r²SCAN run on Ca4BiPO [I4mm] finished: vibrational free energy at 50 K = 35 meV atom⁻¹, vibrational free energy at 100 K = 31 meV atom⁻¹, vibrational free energy at 200 K = 13 meV atom⁻¹, vibrational free energy at 298 K = -16 meV atom⁻¹, vibrational free energy at 600 K = -146 meV atom⁻¹, vibrational free energy at 1000 K = -377 meV atom⁻¹
r²SCAN run on intermetallic NiCu₇ [Fm-3m] finished: vibrational free energy at 50 K = 33 meV atom⁻¹, vibrational free energy at 100 K = 30 meV atom⁻¹, vibrational free energy at 200 K = 14 meV atom⁻¹, vibrational free energy at 298 K = -12 meV atom⁻¹, vibrational free energy at 600 K = -137 meV atom⁻¹, vibrational free energy at 1000 K = -362 meV atom⁻¹
r²SCAN run on Fe7Ir [Im-3m] finished: vibrational free energy at 50 K = 39 meV atom⁻¹, vibrational free energy at 100 K = 37 meV atom⁻¹, vibrational free energy at 200 K = 24 meV atom⁻¹, vibrational free energy at 298 K = 0.0 meV atom⁻¹, vibrational free energy at 600 K = -113 meV atom⁻¹, vibrational free energy at 1000 K = -323 meV atom⁻¹
r²SCAN run on LaHf2F11 [Ibam] finished: vibrational free energy at 50 K = 49 meV atom⁻¹, vibrational free energy at 100 K = 46 meV atom⁻¹, vibrational free energy at 200 K = 32 meV atom⁻¹, vibrational free energy at 298 K = 9 meV atom⁻¹, vibrational free energy at 600 K = -100 meV atom⁻¹, vibrational free energy at 1000 K = -302 meV atom⁻¹
r2SCAN+U run on sodium chromium oxide NaCr₃O₈ [C2/m] finished: vibrational free energy at 50 K = 77 meV atom⁻¹, vibrational free energy at 100 K = 75 meV atom⁻¹, vibrational free energy at 200 K = 66 meV atom⁻¹, vibrational free energy at 298 K = 50 meV atom⁻¹, vibrational free energy at 600 K = -34 meV atom⁻¹, vibrational free energy at 1000 K = -198 meV atom⁻¹
r²SCAN run on strontium vanadium nitride Sr₂VN₃ [C2/c] finished: vibrational free energy at 50 K = 62 meV atom⁻¹, vibrational free energy at 100 K = 60 meV atom⁻¹, vibrational free energy at 200 K = 48 meV atom⁻¹, vibrational free energy at 298 K = 28 meV atom⁻¹, vibrational free energy at 600 K = -70 meV atom⁻¹, vibrational free energy at 1000 K = -255 meV atom⁻¹
r2SCAN+rVV10 run on InSSeY [R3m] finished: vibrational free energy at 50 K = 23 meV atom⁻¹, vibrational free energy at 100 K = 16 meV atom⁻¹, vibrational free energy at 200 K = -10 meV atom⁻¹, vibrational free energy at 298 K = -48 meV atom⁻¹, vibrational free energy at 600 K = -208 meV atom⁻¹, vibrational free energy at 1000 K = -480 meV atom⁻¹
r²SCAN run on rhombohedral Cr₂Se₃ finished: vibrational free energy at 50 K = 33 meV atom⁻¹, vibrational free energy at 100 K = 29 meV atom⁻¹, vibrational free energy at 200 K = 12 meV atom⁻¹, vibrational free energy at 298 K = -16 meV atom⁻¹, vibrational free energy at 600 K = -144 meV atom⁻¹, vibrational free energy at 1000 K = -373 meV atom⁻¹
r2SCAN+rVV10 run on HgInPSe [R3m] finished: vibrational free energy at 50 K = 27 meV atom⁻¹, vibrational free energy at 100 K = 19 meV atom⁻¹, vibrational free energy at 200 K = -7 meV atom⁻¹, vibrational free energy at 298 K = -45 meV atom⁻¹, vibrational free energy at 600 K = -203 meV atom⁻¹, vibrational free energy at 1000 K = -471 meV atom⁻¹
r2SCAN+rVV10 run on hafnium tin selenide HfSnSe₄ [C2/m] finished: vibrational free energy at 50 K = 23 meV atom⁻¹, vibrational free energy at 100 K = 17 meV atom⁻¹, vibrational free energy at 200 K = -9 meV atom⁻¹, vibrational free energy at 298 K = -46 meV atom⁻¹, vibrational free energy at 600 K = -203 meV atom⁻¹, vibrational free energy at 1000 K = -470 meV atom⁻¹
r²SCAN run on lutetium tungsten oxide Lu₂WO₆ [P2/c] finished: vibrational free energy at 50 K = 67 meV atom⁻¹, vibrational free energy at 100 K = 65 meV atom⁻¹, vibrational free energy at 200 K = 55 meV atom⁻¹, vibrational free energy at 298 K = 38 meV atom⁻¹, vibrational free energy at 600 K = -50 meV atom⁻¹, vibrational free energy at 1000 K = -223 meV atom⁻¹
r²SCAN run on manganese nickel phosphide MnNiP [P-62m] finished: vibrational free energy at 50 K = 42 meV atom⁻¹, vibrational free energy at 100 K = 41 meV atom⁻¹, vibrational free energy at 200 K = 28 meV atom⁻¹, vibrational free energy at 298 K = 6 meV atom⁻¹, vibrational free energy at 600 K = -103 meV atom⁻¹, vibrational free energy at 1000 K = -307 meV atom⁻¹